First-principles data

crystal	space group	functional	remark	result
AlSc2Rb3Sb3H3	R3	PBEsol	doubtful	directional harmonic mean hole mass ⟨1/m_h*⟩⁻¹ 2.344 mₑ
Ca2LiNaSbP	Pm	PBEsol	doubtful	directional harmonic mean hole mass ⟨1/m_h*⟩⁻¹ 1.278 mₑ
Cu2AuPS4	I-42m	PBEsol	doubtful	directional harmonic mean hole mass ⟨1/m_h*⟩⁻¹ 0.404 mₑ
Cu2TeI3Br3	P1	vdW-DF2	doubtful	directional harmonic mean hole mass ⟨1/m_h*⟩⁻¹ 0.795 mₑ
Al2SiSe	I-42d	TASK	-	directional harmonic mean hole mass ⟨1/m_h*⟩⁻¹ 0.569 mₑ
AuSiAs	R3m	LDA	-	directional harmonic mean hole mass ⟨1/m_h*⟩⁻¹ 0.250 mₑ
TlKSrO2	C2/m	r²SCAN+D3(BJ)	-	directional harmonic mean hole mass ⟨1/m_h*⟩⁻¹ 1.682 mₑ; polycrystalline shear modulus in the Voigt-Reuss-Hill approximation 23.13 GPa; aggregate Young's modulus Y (VRH) 58.19 GPa; highest Γ-point phonon frequency of the simulation cell 449.5 cm⁻¹; enthalpy of mixing ΔH_mix from the R-3m end members SrTl2O2 and SrK2O2 -158.5 meV atom⁻¹; Poisson's ratio (Voigt–Reuss–Hill average) 0.258
Mg6S2Te3Se	P1	EV93	doubtful	directional harmonic mean hole mass ⟨1/m_h*⟩⁻¹ 0.861 mₑ
lithium hexafluoroplumbate	P-31m	r²SCAN+rVV10	doubtful	directional harmonic mean hole mass ⟨1/m_h*⟩⁻¹ 5.294 mₑ
manganese metasilicate	R-3	vdW-DF2	doubtful	directional harmonic mean hole mass ⟨1/m_h*⟩⁻¹ 4.487 mₑ
Cd4S2SeTe	Cm	PBEsol	-	directional harmonic mean hole mass ⟨1/m_h*⟩⁻¹ 0.203 mₑ; polycrystalline shear modulus in the Voigt-Reuss-Hill approximation 15.14 GPa; aggregate Young's modulus Y (VRH) 41.39 GPa; Poisson's ratio (Voigt–Reuss–Hill average) 0.367; polycrystalline P-wave velocity 3.651 km s⁻¹
AlLuBr4Cl2	C2	r²SCAN+D3(BJ)	-	directional harmonic mean hole mass ⟨1/m_h*⟩⁻¹ 1.683 mₑ; highest Γ-point phonon frequency of the simulation cell 346.1 cm⁻¹; enthalpy of mixing ΔH_mix from the C2 end members LuAlCl6 and LuAlBr6 0.848 meV atom⁻¹